First-principles data

A neutral Ga vacancy (VGa) in monoclinic GaTe (#12) (Ga-rich) was studied in r2SCAN+rVV10, where its E_form equals 1.90 eV.
A neutral Fe vacancy (VFe) in C11b Al2Fe (Fe-rich) was studied in r²SCAN, where its E_form equals 1.68 eV.
A neutral Mg vacancy in rock-salt MgS (Fm-3m) (Mg-rich) was studied in r²SCAN, where its E_form equals 5.99 eV.
Within r²SCAN, a neutral N vacancy (VN) in orthorhombic ErN4Ta2 (#63) (N-rich) is found to have an E_form of 3.40 eV.
A neutral O vacancy (VO) in orthorhombic MoO4Sn (#65) (O-rich) was studied in r²SCAN, where its E_form equals 4.40 eV.
Within r²SCAN, a neutral O vacancy in NaSr2Nb2O7 (I4/mmm) (O-rich) is found to have an E_form of 6.29 eV.
A neutral Te vacancy in Cd4TeSe3 (Pmm2) (Te-rich) was studied in r2SCAN+rVV10, where its E_form equals 2.56 eV.
Within r²SCAN, a neutral Ir vacancy (VIr) in tetragonal Ir3Ni (#139) (Ir-rich) is found to have an E_form of 1.67 eV.
A neutral Zn vacancy (VZn) in monoclinic AgCaZn (#12) (Zn-rich) was studied in r2SCAN+rVV10, where its E_form equals 0.94 eV.
A neutral Te vacancy in SnSbTe3 (P21/m) (Te-rich) was studied in r2SCAN+rVV10, where its E_form equals 0.96 eV.
A neutral Bi vacancy (VBi) in monoclinic BiIMgSe2 (#12) (Bi-rich) was studied in r²SCAN, where its E_form equals 3.00 eV.
A neutral N vacancy (VN) in hexagonal HoN2Ta (#194) (N-rich) was studied in r²SCAN, where its E_form equals 4.60 eV.
Within r2SCAN+rVV10, a neutral Bi vacancy (VBi) in hexagonal BiLiNa (#189) (Bi-rich) is found to have an E_form of 0.91 eV.
A neutral Ga vacancy in La2Rh3Ga9 (C2/c) (Ga-rich) was studied in r²SCAN, where its E_form equals 1.74 eV.
Within DFT-LDA, a neutral Ni vacancy (VNi) in orthorhombic IrNi3Zr4 (#25) (Ni-rich) is found to have an E_form of 1.84 eV.
Within r²SCAN, a neutral N vacancy (VN) in orthorhombic N2ScTi2 (#71) (N-rich) is found to have an E_form of 4.63 eV.
A neutral Te vacancy in Sb3AsTe3 (R3m) (Te-rich) was studied in r²SCAN, where its E_form equals 1.38 eV.
A neutral N vacancy (VN) in rhombohedral ordered Hf0.25Zr0.75N (#166) (N-rich) was studied in r²SCAN, where its E_form equals 3.52 eV.
Within r²SCAN, a neutral O vacancy (VO) in monoclinic CuGe5O14Pb3 (#15) (O-rich) is found to have an E_form of 2.93 eV.
A neutral Ge vacancy (VGe) in tetragonal Al2GeTe (#122) (Ge-rich) was studied in r2SCAN+rVV10, where its E_form equals 2.91 eV.
Within r²SCAN, a neutral N vacancy (VN) in orthorhombic Hf4LaN6 (#63) (N-rich) is found to have an E_form of 4.14 eV.
Within r²SCAN, a neutral Al vacancy (VAl) in 211 MAX phase AlCNb2 (Al-rich) is found to have an E_form of 3.25 eV.
A neutral Zn vacancy in ZnInGaTe4 (I-4) (Zn-rich) was studied in r2SCAN+rVV10, where its E_form equals 2.42 eV.
A neutral Th vacancy in NdTh2Pd2Si4 (C2/m) (Th-rich) was studied in r²SCAN, where its E_form equals 4.79 eV.